Relaxed structures from a DFT study of Ga on Si's site next to interstitial Fe in Si (Fd-3m)

They can include metastable forms and reference structures, such as a clean host or a free molecule. Learned potentials proposed many of the starting structures, and made any amorphous part.

A periodic cell (FeGaSi255, net moment 3 μB), relaxed in DD-r2SCAN (8.5% exact exchange):
257
Lattice="-10.8755 10.8755 10.8755 10.8755 -10.8755 10.8755 10.8755 10.8755 -10.8755" pbc="T T T"
Si 9.515 9.516 -9.517
Si 10.88 8.163 -8.158
Si 8.156 10.875 -8.157
Si 9.525 6.807 -6.797
Si 5.438 5.441 -5.435
Si 10.876 5.438 -5.439
Si 8.156 8.158 -5.439
Si 4.078 4.101 -4.055
Si 9.519 4.078 -4.078
Si 6.796 6.801 -4.078
Si 12.235 6.797 -4.081
Si 9.514 9.517 -4.081
Si 6.79 12.237 -4.083
Si 4.077 14.955 -4.077
Si 5.438 2.721 -2.715
Si 10.876 2.717 -2.718
Si 16.312 2.717 -2.719
Si 8.152 5.434 -2.722
Si 13.591 5.428 -2.728
Si 2.718 5.452 -2.704
Si 10.866 8.148 -2.724
Si 5.435 8.158 -2.718
Si 2.717 10.875 -2.718
Si 8.146 10.873 -2.728
Si 5.435 13.595 -2.719
Si 2.718 16.309 -2.712
Si 4.076 1.359 -1.361
Si 14.953 1.359 -1.359
Si 6.796 4.078 -1.355
Si 12.235 4.075 -1.36
Si 9.51 6.792 -1.364
Si 14.978 6.77 -1.386
Si 1.357 9.516 -1.359
Si 6.793 9.517 -1.36
Si 4.076 12.235 -1.359
Si 9.488 12.26 -1.386
Si 1.359 14.951 -1.356
Si 9.525 1.359 -1.349
Si 4.077 6.807 -1.349
Si -0.001 -0.001 0
Si 5.436 -0.001 -0.001
Si 10.88 -0.001 0.007
Si 16.31 0 0.003
Si 2.717 2.718 -0.001
Si 8.156 2.717 0.002
Si 13.594 2.718 0.002
Si -0.001 5.436 0
Si 5.435 5.438 0.002
Si 10.866 5.432 -0.008
Si 8.15 8.148 -0.008
Si 13.612 8.117 -0.039
Si 2.716 8.163 0.007
Si -0.002 10.875 0.001
Si 5.435 10.876 0.002
Si 10.835 10.894 -0.039
Si 2.717 13.593 0.003
Si -0.002 16.312 0.001
Si 4.076 -1.359 1.359
Si 9.515 -1.36 1.36
Si 14.952 -1.36 1.361
Si 1.359 1.359 1.359
Si 6.795 1.357 1.36
Si 12.238 1.358 1.364
Si 17.672 1.359 1.36
Si -1.357 4.076 1.36
Si 4.075 4.077 1.36
Si 9.514 4.075 1.361
Si 14.954 4.075 1.36
Si 1.357 6.797 1.36
Si 6.793 6.796 1.361
Si 12.234 6.765 1.36
Si -1.362 9.516 1.36
Si 4.076 9.52 1.364
Si 9.482 9.517 1.36
Si 1.357 12.234 1.361
Si 6.793 12.237 1.36
Si 4.076 14.955 1.36
Si 1.358 17.673 1.359
Si 5.435 -2.716 2.719
Si 10.875 -2.72 2.719
Si 16.311 -2.721 2.719
Si 2.72 0.002 2.718
Si 8.156 -0.001 2.719
Si 13.595 -0.001 2.721
Si 0.001 2.717 2.719
Si 5.434 2.717 2.718
Si 10.876 2.718 2.72
Si 16.314 2.717 2.72
Si -2.714 5.434 2.72
Si 2.717 5.438 2.719
Si 8.146 5.428 2.717
Si 13.603 5.433 2.73
Si 10.835 8.118 2.738
Si -0.002 8.157 2.719
Si 5.435 8.158 2.72
Si 2.716 10.878 2.721
Si 8.151 10.886 2.73
Si -0.003 13.594 2.719
Si 5.435 13.596 2.72
Si -2.705 16.328 2.72
Si 2.717 16.314 2.719
Si 4.077 -4.078 4.078
Si 9.517 -4.079 4.079
Si 14.952 -4.08 4.078
Si 1.362 -1.356 4.078
Si 6.797 -1.36 4.078
Si 12.234 -1.36 4.078
Si 17.671 -1.36 4.077
Si -1.36 1.359 4.078
Si 4.077 1.36 4.079
Si 9.515 1.359 4.079
Si 14.953 1.359 4.079
Si -4.079 4.079 4.078
Si 1.358 4.079 4.078
Si 6.79 4.073 4.081
Si 12.234 4.075 4.081
Si -1.361 6.799 4.079
Si 4.076 6.797 4.079
Si 9.488 6.77 4.104
Si 1.357 9.517 4.078
Si 6.793 9.517 4.081
Si 12.231 9.513 4.082
Si -1.362 12.234 4.078
Si 4.077 12.235 4.079
Si -4.057 14.976 4.08
Si 1.358 14.953 4.077
Si 5.437 -5.438 5.437
Si 2.719 -2.718 5.437
Si 8.159 -2.718 5.436
Si 13.593 -2.72 5.437
Si 0 0.001 5.437
Si 5.439 0.001 5.437
Si 10.877 0 5.436
Si 16.31 -0.001 5.436
Si -2.72 2.719 5.437
Si 2.719 2.721 5.437
Si 8.155 2.717 5.439
Si 13.594 2.717 5.44
Si -5.438 5.437 5.439
Si -0.001 5.441 5.436
Si 5.435 5.438 5.439
Si 10.88 5.431 5.449
Si 13.581 8.149 5.432
Si -2.725 8.159 5.434
Si 2.717 8.159 5.436
Si 8.149 8.163 5.449
Si -0.003 10.875 5.437
Si 5.435 10.876 5.44
Si 10.867 10.864 5.432
Si -2.716 13.596 5.44
Si 2.716 13.592 5.436
Si -5.41 10.883 5.467
Si 9.517 -6.798 6.797
Si 6.8 -4.08 6.794
Si 12.234 -4.08 6.797
Si 4.079 -1.359 6.795
Si 9.518 -1.359 6.795
Si 14.951 -1.36 6.797
Si 1.359 1.361 6.795
Si 6.797 1.359 6.798
Si 12.233 1.359 6.799
Si -1.363 4.083 6.794
Si 4.077 4.079 6.798
Si 9.513 4.074 6.802
Si -4.08 6.8 6.797
Si 1.359 6.8 6.795
Si 6.792 6.795 6.802
Si 12.239 6.794 6.805
Si -1.362 9.516 6.797
Si 4.077 9.516 6.799
Si 9.511 9.521 6.805
Si -4.057 12.236 6.82
Si 1.358 12.233 6.797
Si 6.797 12.234 6.798
Si 4.079 14.948 6.792
Si 8.158 -5.438 8.156
Si 5.447 -2.713 8.15
Si 10.875 -2.72 8.155
Si 2.728 0.01 8.153
Si 8.161 0 8.153
Si 0.005 2.729 8.15
Si 5.437 2.72 8.157
Si 10.875 2.717 8.16
Si -2.721 5.441 8.156
Si 2.718 5.444 8.153
Si 8.155 5.437 8.16
Si -5.443 8.16 8.152
Si -0.002 8.157 8.155
Si 5.435 8.157 8.16
Si 10.874 8.156 8.158
Si -2.705 10.876 8.172
Si 2.717 10.875 8.158
Si 8.152 10.876 8.163
Si 9.517 -9.516 9.516
Si 6.8 -6.801 9.515
Si 12.234 -6.798 9.515
Si 9.516 -4.078 9.517
Si 1.359 -1.359 9.484
Si 6.804 -1.355 9.513
Si 4.08 1.362 9.519
Si 9.514 1.36 9.518
Si -4.083 4.083 9.515
Si 1.363 4.086 9.513
Si 6.795 4.077 9.519
Si -6.798 6.799 9.516
Si -1.36 6.798 9.517
Si 4.077 6.797 9.518
Si 9.515 6.797 9.517
Si -9.517 9.516 9.515
Si -4.08 9.516 9.515
Si 1.358 9.515 9.517
Si 6.793 9.517 9.52
Si 8.159 -8.159 10.876
Si 5.447 -5.445 10.882
Si 8.156 -2.719 10.876
Si 5.431 -0.012 10.869
Si -2.727 2.729 10.882
Si 2.706 2.713 10.869
Si 8.15 2.714 10.879
Si -5.441 5.441 10.876
Si -0.001 5.438 10.876
Si 5.432 5.433 10.879
Si -8.158 8.157 10.875
Si -2.722 8.157 10.875
Si 2.717 8.156 10.876
Si 8.154 8.156 10.876
Si 6.804 -4.082 12.24
Si 4.08 -1.363 12.232
Si 1.355 1.362 12.232
Si 6.787 1.354 12.237
Si -1.364 4.086 12.24
Si 4.072 4.069 12.237
Si 9.513 4.077 12.235
Si -4.082 6.8 12.236
Si 1.359 6.796 12.236
Si 6.795 6.796 12.235
Fe 1.394 -1.323 12.272
Si 5.431 -2.726 13.583
Si 8.152 -0.001 13.594
Si -0.008 2.713 13.583
Si 5.465 2.748 13.602
Si -2.724 5.444 13.595
Si 2.717 5.434 13.594
Ga 2.822 0.104 13.699
Si 6.787 -1.358 14.949
Si 1.359 4.069 14.949
Si 4.08 -4.076 14.957
Si -1.358 1.362 14.957
Si 4.163 1.445 15.039
Si -4.079 4.079 14.954
Si -2.72 2.72 16.314
Si 2.725 2.747 16.342
Si 0.002 5.433 16.309
Si 4.072 -1.358 17.664
Si 1.36 1.354 17.664
Si 2.717 -0.001 19.029
Si 0.002 2.714 19.028

A periodic cell (FeGaSi255, charge +1, net moment 4 μB), relaxed in r2SCAN:
257
Lattice="-10.8885 10.8885 10.8885 10.8885 -10.8885 10.8885 10.8885 10.8885 -10.8885" pbc="T T T"
Si 9.526 9.527 -9.528
Si 10.893 8.171 -8.168
Si 8.166 10.888 -8.166
Si 9.536 6.814 -6.806
Si 6.806 9.528 -6.805
Si 5.445 5.448 -5.443
Si 10.887 5.445 -5.444
Si 8.167 8.165 -5.444
Si 4.086 4.103 -4.063
Si 9.53 4.083 -4.082
Si 6.805 6.808 -4.082
Si 12.25 6.808 -4.087
Si 4.081 9.528 -4.082
Si 9.529 9.529 -4.087
Si 6.796 12.254 -4.091
Si 4.081 14.972 -4.081
Si 5.444 2.722 -2.717
Si 10.888 2.72 -2.722
Si 16.331 2.72 -2.72
Si 8.159 5.438 -2.726
Si 13.601 5.429 -2.737
Si 2.72 5.456 -2.71
Si 5.441 8.167 -2.722
Si 10.878 8.156 -2.718
Si 2.721 10.888 -2.721
Si 8.15 10.879 -2.737
Si 5.442 13.61 -2.72
Si 2.722 16.327 -2.713
Si 4.082 1.361 -1.359
Si 9.535 1.36 -1.353
Si 14.971 1.359 -1.36
Si 1.361 4.084 -1.359
Si 6.803 4.082 -1.356
Si 12.25 4.077 -1.358
Si 4.081 6.813 -1.353
Si 9.518 6.796 -1.362
Si 1.36 9.527 -1.361
Si 6.799 9.529 -1.358
Si 4.08 12.25 -1.36
Si 1.361 14.969 -1.356
Si -0.001 0 0.001
Si 5.443 -0.001 0.001
Si 10.892 -0.002 0.005
Si 16.33 -0.001 0.004
Si 2.721 2.722 0.001
Si 8.165 2.717 0
Si 13.611 2.718 0.003
Si 0 5.444 0.002
Si 5.439 5.443 0
Si 10.874 5.434 -0.006
Si 13.64 8.082 -0.041
Si 2.719 8.17 0.005
Si 8.155 8.152 -0.006
Si 0 10.89 -0.001
Si 5.439 10.889 0.003
Si 10.803 10.918 -0.041
Si 2.721 13.609 0.004
Si -0.001 16.331 0.001
Si 4.082 -1.361 1.361
Si 9.527 -1.361 1.363
Si 14.971 -1.361 1.363
Si 1.36 1.361 1.361
Si 6.804 1.359 1.362
Si 12.251 1.358 1.365
Si 17.694 1.36 1.361
Si -1.36 4.083 1.362
Si 4.08 4.082 1.362
Si 9.523 4.074 1.366
Si 14.971 4.078 1.362
Si 1.36 6.805 1.363
Si 6.796 6.801 1.366
Si 12.255 6.767 1.361
Si -1.359 9.53 1.361
Si 4.08 9.53 1.365
Si 9.489 9.533 1.361
Si 1.36 12.249 1.363
Si 6.8 12.25 1.362
Si -1.362 14.971 1.362
Si 4.082 14.972 1.361
Si 1.36 17.693 1.361
Si 5.443 -2.721 2.723
Si 10.89 -2.721 2.722
Si 16.333 -2.723 2.723
Si 2.723 0.002 2.721
Si 8.165 0 2.724
Si 13.611 -0.002 2.725
Si 0.001 2.722 2.723
Si 5.442 2.72 2.72
Si 10.889 2.718 2.724
Si 16.335 2.72 2.724
Si -2.719 5.442 2.725
Si 2.721 5.444 2.724
Si 8.153 5.432 2.719
Si 13.622 5.434 2.74
Si 0 8.168 2.722
Si 5.439 8.167 2.724
Si 10.875 8.153 2.737
Si -2.721 10.888 2.722
Si 2.72 10.89 2.725
Si 8.156 10.901 2.74
Si -0.002 13.611 2.723
Si 5.442 13.614 2.724
Si -2.71 16.345 2.721
Si 2.721 16.333 2.722
Si 4.083 -4.083 4.082
Si 9.531 -4.083 4.081
Si 14.972 -4.082 4.085
Si 1.364 -1.358 4.08
Si 6.804 -1.362 4.084
Si 12.25 -1.361 4.084
Si -1.362 1.361 4.082
Si 4.083 1.361 4.081
Si 9.527 1.359 4.085
Si 14.97 1.361 4.083
Si -4.083 4.084 4.083
Si 1.36 4.082 4.084
Si 6.798 4.077 4.087
Si 12.247 4.077 4.088
Si -1.362 6.809 4.081
Si 4.081 6.805 4.085
Si 9.504 6.783 4.089
Si 1.36 9.528 4.084
Si 6.799 9.525 4.088
Si 12.228 9.507 4.124
Si 4.083 12.249 4.083
Si -1.361 12.25 4.085
Si -4.062 14.993 4.087
Si 1.361 14.973 4.083
Si 5.443 -5.443 5.443
Si 2.721 -2.72 5.441
Si 8.172 -2.72 5.44
Si 13.61 -2.723 5.445
Si 0.001 0 5.441
Si 5.444 0.004 5.444
Si 10.89 0 5.444
Si 16.329 -0.003 5.441
Si -2.721 2.722 5.442
Si 2.726 2.723 5.444
Si 8.167 2.722 5.444
Si 13.612 2.719 5.448
Si -5.441 5.442 5.449
Si 0.002 5.45 5.44
Si 5.443 5.446 5.444
Si 10.892 5.443 5.448
Si -2.727 8.167 5.44
Si 2.722 8.169 5.444
Si 8.165 8.171 5.448
Si -0.001 10.888 5.445
Si 5.441 10.891 5.448
Si -2.719 13.612 5.446
Si 2.719 13.608 5.441
Si 13.608 8.152 5.456
Si -5.42 10.892 5.471
Si 10.873 10.886 5.456
Si 9.53 -6.805 6.806
Si 6.815 -4.087 6.796
Si 12.249 -4.085 6.804
Si 4.08 -1.36 6.801
Si 9.531 -1.361 6.804
Si 1.362 1.359 6.801
Si 6.807 1.362 6.805
Si 12.249 1.36 6.807
Si -1.365 4.093 6.796
Si 4.083 4.086 6.805
Si 9.525 4.084 6.806
Si -4.084 6.808 6.806
Si 1.36 6.809 6.804
Si 6.805 6.803 6.806
Si 12.25 6.798 6.818
Si -1.363 9.528 6.804
Si 4.082 9.527 6.807
Si 9.52 9.528 6.818
Si 1.361 12.248 6.806
Si 6.805 12.248 6.807
Si -4.064 12.253 6.826
Si 4.087 14.963 6.797
Si 5.464 -2.706 8.149
Si 0.015 2.742 8.149
Si 10.89 -8.167 8.167
Si 8.169 -5.443 8.168
Si 10.889 -2.723 8.165
Si 2.73 0.009 8.172
Si 8.173 0.004 8.162
Si 5.449 2.728 8.161
Si 10.89 2.724 8.166
Si -2.721 5.448 8.168
Si 8.167 5.445 8.168
Si 2.725 5.452 8.162
Si -5.446 8.168 8.167
Si -0.001 8.167 8.165
Si 5.446 8.168 8.166
Si 10.888 8.166 8.171
Si -8.167 10.888 8.169
Si -2.711 10.887 8.178
Si 2.721 10.888 8.168
Si 8.16 10.889 8.175
Si 9.528 -9.527 9.528
Si 6.81 -6.809 9.524
Si 4.131 -4.123 9.47
Si 9.53 -4.083 9.528
Si 1.36 -1.362 9.519
Si 6.818 -1.357 9.525
Si -1.402 1.41 9.469
Si 4.091 1.369 9.525
Si 9.529 1.364 9.527
Si -4.088 4.088 9.524
Si 1.365 4.097 9.525
Si 6.806 4.084 9.529
Si -6.806 6.807 9.528
Si -1.361 6.808 9.528
Si 4.086 6.808 9.527
Si 9.527 6.805 9.53
Si -9.528 9.527 9.529
Si -4.083 9.528 9.529
Si 1.36 9.527 9.528
Si 6.802 9.527 9.532
Si 8.168 -8.167 10.891
Si 5.455 -5.452 10.899
Si 8.17 -2.721 10.89
Si 5.444 -0.002 10.877
Si -2.73 2.733 10.899
Si 2.72 2.722 10.877
Si 8.164 2.72 10.888
Si -5.446 5.447 10.891
Si 0.001 5.449 10.89
Si 5.442 5.443 10.888
Si -8.167 8.166 10.89
Si -2.723 8.167 10.89
Si 2.723 8.167 10.887
Si 8.164 8.166 10.89
Si 4.09 -1.373 12.221
Fe 1.471 -1.25 12.195
Si 1.349 1.368 12.221
Si 1.363 6.808 12.25
Si 6.812 -4.082 12.252
Si 6.804 1.358 12.252
Si -1.36 4.091 12.252
Si 4.08 4.083 12.252
Si -4.084 6.807 12.25
Si 6.804 6.805 12.251
Si 5.434 -2.727 13.605
Si -0.006 2.712 13.605
Si 5.473 2.752 13.61
Si -2.725 5.448 13.613
Si 2.722 5.446 13.611
Ga 2.796 0.074 13.742
Si 4.086 -4.084 14.98
Si 6.799 -1.356 14.967
Si -1.362 1.364 14.98
Si 4.168 1.447 15.048
Si -4.083 4.084 14.972
Si 1.365 4.078 14.967
Si -2.725 2.726 16.338
Si 0 5.44 16.329
Si 2.725 2.747 16.359
Si 4.081 -1.358 17.694
Si 1.363 1.359 17.694

A periodic cell (FeGaSi255, net moment 3 μB), relaxed in r2SCAN:
257
Lattice="-10.8885 10.8885 10.8885 10.8885 -10.8885 10.8885 10.8885 10.8885 -10.8885" pbc="T T T"
Si 9.526 9.527 -9.528
Si 10.893 8.172 -8.167
Si 8.166 10.888 -8.166
Si 9.536 6.815 -6.805
Si 5.445 5.448 -5.442
Si 10.889 5.445 -5.445
Si 8.166 8.168 -5.445
Si 4.083 4.104 -4.062
Si 9.53 4.083 -4.083
Si 6.804 6.809 -4.083
Si 12.249 6.805 -4.085
Si 9.526 9.528 -4.085
Si 6.8 12.251 -4.087
Si 4.082 14.972 -4.082
Si 5.445 2.724 -2.718
Si 10.889 2.721 -2.721
Si 16.332 2.721 -2.721
Si 8.161 5.44 -2.726
Si 13.607 5.436 -2.729
Si 2.721 5.458 -2.708
Si 5.441 8.168 -2.721
Si 10.879 8.158 -2.725
Si 2.721 10.888 -2.721
Si 8.157 10.886 -2.73
Si 5.442 13.611 -2.721
Si 2.721 16.329 -2.716
Si 4.081 1.36 -1.362
Si 9.536 1.361 -1.351
Si 14.97 1.361 -1.36
Si 6.804 4.083 -1.357
Si 12.249 4.081 -1.361
Si 4.082 6.815 -1.351
Si 9.521 6.8 -1.366
Si 1.359 9.527 -1.361
Si 6.801 9.528 -1.361
Si 4.082 12.249 -1.36
Si 1.361 14.969 -1.358
Si -0.001 -0.001 0
Si 5.442 -0.001 -0.001
Si 10.893 -0.001 0.006
Si 16.33 0 0.003
Si 2.72 2.721 -0.001
Si 8.165 2.72 0.002
Si 13.61 2.721 0.002
Si -0.001 5.443 0
Si 5.441 5.445 0.002
Si 10.879 5.441 -0.007
Si 13.622 8.13 -0.036
Si 2.72 8.172 0.006
Si 8.161 8.158 -0.008
Si -0.002 10.888 0.001
Si 5.442 10.889 0.002
Si 10.852 10.902 -0.035
Si 2.721 13.609 0.003
Si -0.002 16.331 0.001
Si 4.081 -1.361 1.361
Si 9.526 -1.362 1.361
Si 14.97 -1.362 1.362
Si 1.36 1.36 1.361
Si 6.803 1.359 1.361
Si 12.252 1.36 1.365
Si 17.693 1.361 1.361
Si -1.359 4.081 1.362
Si 4.08 4.082 1.361
Si 9.526 4.08 1.362
Si 14.972 4.081 1.362
Si 1.359 6.805 1.361
Si 6.801 6.805 1.362
Si 12.249 6.776 1.363
Si -1.363 9.528 1.362
Si 4.081 9.531 1.365
Si 9.497 9.528 1.363
Si 1.359 12.249 1.362
Si 6.802 12.251 1.362
Si 4.082 14.973 1.361
Si 1.36 17.694 1.361
Si 5.441 -2.72 2.722
Si 10.888 -2.723 2.722
Si 16.331 -2.724 2.722
Si 2.723 0.002 2.721
Si 8.166 0 2.722
Si 13.612 -0.001 2.725
Si 0.001 2.721 2.722
Si 5.441 2.72 2.721
Si 10.889 2.721 2.723
Si 16.333 2.721 2.724
Si -2.718 5.441 2.723
Si 2.721 5.445 2.722
Si 8.157 5.436 2.72
Si 13.619 5.441 2.733
Si 10.851 8.131 2.736
Si -0.002 8.167 2.722
Si 5.442 8.168 2.723
Si 2.72 10.891 2.725
Si 8.162 10.899 2.733
Si -0.003 13.61 2.722
Si 5.442 13.612 2.724
Si -2.709 16.347 2.723
Si 2.721 16.333 2.722
Si 4.082 -4.083 4.083
Si 9.528 -4.084 4.084
Si 14.97 -4.085 4.083
Si 1.364 -1.357 4.083
Si 6.805 -1.361 4.083
Si 12.249 -1.362 4.083
Si 17.692 -1.361 4.082
Si -1.362 1.361 4.083
Si 4.082 1.362 4.083
Si 9.527 1.361 4.084
Si 14.971 1.361 4.084
Si -4.083 4.084 4.083
Si 1.36 4.084 4.083
Si 6.799 4.079 4.086
Si 12.249 4.081 4.085
Si -1.363 6.807 4.084
Si 4.082 6.806 4.083
Si 9.502 6.781 4.106
Si 1.359 9.528 4.083
Si 6.802 9.528 4.085
Si 12.245 9.524 4.083
Si -1.364 12.249 4.083
Si 4.082 12.25 4.084
Si -4.063 14.993 4.085
Si 1.36 14.971 4.082
Si 5.443 -5.444 5.443
Si 2.721 -2.721 5.444
Si 8.168 -2.722 5.443
Si 13.609 -2.724 5.444
Si 0 0.001 5.444
Si 5.445 0.001 5.443
Si 10.889 0 5.443
Si 16.33 -0.001 5.443
Si -2.723 2.722 5.443
Si 2.722 2.724 5.443
Si 8.165 2.721 5.445
Si 13.61 2.721 5.447
Si -5.444 5.444 5.446
Si -0.001 5.447 5.443
Si 5.442 5.444 5.445
Si -2.728 8.169 5.44
Si 2.721 8.169 5.443
Si 13.597 8.159 5.437
Si -0.003 10.888 5.444
Si 5.442 10.89 5.447
Si 10.88 10.876 5.437
Si -2.72 13.612 5.446
Si 2.72 13.609 5.443
Si 10.893 5.438 5.454
Si 8.159 8.172 5.454
Si -5.418 10.894 5.472
Si 9.528 -6.806 6.805
Si 6.808 -4.085 6.802
Si 12.248 -4.085 6.805
Si 4.083 -1.36 6.803
Si 9.529 -1.36 6.803
Si 14.969 -1.361 6.805
Si 1.361 1.362 6.803
Si 6.805 1.361 6.806
Si 12.248 1.361 6.807
Si -1.364 4.087 6.802
Si 4.082 4.084 6.806
Si 9.525 4.08 6.81
Si -4.085 6.807 6.805
Si 1.361 6.808 6.803
Si 6.801 6.804 6.81
Si 12.253 6.802 6.813
Si -1.364 9.527 6.804
Si 4.082 9.527 6.807
Si 9.523 9.532 6.813
Si 1.36 12.248 6.805
Si 6.805 12.249 6.807
Si -4.063 12.251 6.827
Si 4.084 14.967 6.801
Si 8.168 -5.445 8.166
Si 5.453 -2.716 8.161
Si 10.888 -2.723 8.165
Si 2.731 0.01 8.164
Si 8.171 0.001 8.163
Si 0.005 2.732 8.161
Si 5.444 2.723 8.166
Si 10.888 2.721 8.17
Si -2.724 5.447 8.166
Si 2.721 5.45 8.163
Si 8.165 5.444 8.169
Si -5.45 8.169 8.162
Si -0.002 8.167 8.165
Si 5.442 8.167 8.17
Si 10.887 8.166 8.167
Si -2.709 10.888 8.181
Si 2.72 10.888 8.167
Si 8.162 10.889 8.172
Si 9.528 -9.527 9.527
Si 6.808 -6.809 9.526
Si 12.248 -6.806 9.526
Si 4.106 -4.107 9.504
Si 9.527 -4.083 9.528
Si 1.361 -1.36 9.499
Si 6.811 -1.356 9.525
Si -1.386 1.384 9.504
Si 4.085 1.364 9.529
Si 9.526 1.361 9.53
Si -4.087 4.087 9.526
Si 1.365 4.09 9.525
Si 6.803 4.082 9.53
Si -6.806 6.807 9.527
Si -1.362 6.806 9.528
Si 4.082 6.805 9.53
Si 9.527 6.806 9.528
Si -9.528 9.528 9.527
Si -4.085 9.527 9.526
Si 1.36 9.527 9.528
Si 6.802 9.528 9.531
Si 8.168 -8.168 10.889
Si 5.453 -5.45 10.895
Si 8.165 -2.722 10.889
Si 5.435 -0.012 10.882
Si -2.729 2.731 10.895
Si 2.709 2.715 10.882
Si 8.16 2.717 10.891
Si -5.447 5.447 10.889
Si -0.001 5.444 10.889
Si 5.439 5.439 10.891
Si -8.168 8.166 10.888
Si -2.725 8.167 10.888
Si 2.72 8.165 10.889
Si 8.164 8.165 10.889
Si 4.08 -1.364 12.247
Si 1.357 1.361 12.247
Si 9.524 4.082 12.25
Si 6.803 6.804 12.25
Si 6.811 -4.086 12.255
Fe 1.397 -1.325 12.286
Si 6.795 1.355 12.251
Si -1.365 4.09 12.255
Si 4.076 4.074 12.251
Si -4.087 6.808 12.251
Si 1.36 6.804 12.25
Si 5.435 -2.729 13.599
Si 8.162 -0.001 13.61
Si -0.008 2.714 13.599
Si 5.471 2.749 13.617
Si -2.727 5.45 13.611
Si 2.72 5.441 13.61
Ga 2.82 0.101 13.712
Si 4.085 -4.082 14.975
Si 6.795 -1.36 14.966
Si -1.361 1.364 14.975
Si -4.084 4.084 14.972
Si 1.361 4.074 14.966
Si 4.165 1.444 15.055
Si -2.724 2.723 16.334
Si 0.001 5.439 16.329
Si 2.727 2.749 16.36
Si 4.076 -1.36 17.685
Si 1.36 1.355 17.685
Si 2.72 -0.001 19.052
Si 0.001 2.718 19.05
